[r2SCAN+D3(BJ)] S₂Se₂SnTa (P3̄m1, #164): average DOS within approximately ±0.4 eV of the Fermi level = 0.288 states/eV per atom
[HSE06] Al₃Au₄GeSr₂ (P4̄m2, #115), neutral Al on the Ge site, periodic cell with 40 atoms: average DOS within approximately ±0.4 eV of the Fermi level = 0.349 states/eV per atom
[HSE06] TaNb4Si3 (I4/mcm): average DOS within approximately ±0.4 eV of the Fermi level = 0.407 states/eV per atom
[vdW-DF-C09] Al₆CoCu₄Ni (P2/m, #10) (remark: doubtful): average DOS within approximately ±0.4 eV of the Fermi level = 0.281 states/eV per atom
[r2SCAN+SOC] Rh₂RuTa (P4/mmm, #123), neutral H interstitial, periodic cell with 32 atoms: average DOS within approximately ±0.4 eV of the Fermi level = 0.677 states/eV per atom
[r2SCAN+SOC] AsS₂Sn₆Te₃ (C2/m, #12): average DOS within approximately ±0.4 eV of the Fermi level = 0.300 states/eV per atom
[r2SCAN] MoNi5 (F-43m): average DOS within approximately ±0.4 eV of the Fermi level = 0.949 states/eV per atom
[PBEsol] Y3Fe4B4C3 (I4/mmm): average DOS within approximately ±0.4 eV of the Fermi level = 0.528 states/eV per atom, spin polarization near EF = -47.43 %, GH = 88.95 GPa, Young's modulus E in the Hill approximation = 228.7 GPa, stiffness matrix element C11 = 271.6 GPa, stiffness matrix element C12 = 171.8 GPa
[MS2] Ba2Ga2SnGeSb6 (Pm): average DOS within approximately ±0.4 eV of the Fermi level = 0.214 states/eV per atom
[PBEsol] CuAl2-type AgIn₂, Y at the Ag position, 25% Y doping: average DOS within approximately ±0.4 eV of the Fermi level = 0.413 states/eV per atom
[LDA] CoSbZn (F4̄3m, #216), Pb at the Sb position, on 1 of 8 sublattice sites: average DOS within approximately ±0.4 eV of the Fermi level = 0.757 states/eV per atom
[HSE06] TaNbMoCr (F-43m), W substituting for Mo, 1 in 8: average DOS within approximately ±0.4 eV of the Fermi level = 0.762 states/eV per atom
[r2SCAN] Pt7Cu (Fm-3m), Fe substituting for Cu, 1 in 4 (remark: doubtful): average DOS within approximately ±0.4 eV of the Fermi level = 1.069 states/eV per atom, total spin moment per cell = 6.265 μB
[HSE06] Al₄Ga₂PdY (P4/mmm, #123): average DOS within approximately ±0.4 eV of the Fermi level = 0.167 states/eV per atom
[r2SCAN] Ca₃LaSn₁₂ (P4/mmm, #123): average DOS within approximately ±0.4 eV of the Fermi level = 0.426 states/eV per atom
[r2SCAN] Co₄NbTa (P6̄m2, #187): average DOS within approximately ±0.4 eV of the Fermi level = 1.178 states/eV per atom, spin polarization near EF = -17.29 %, max. atomic spin moment ms = 1.773 μB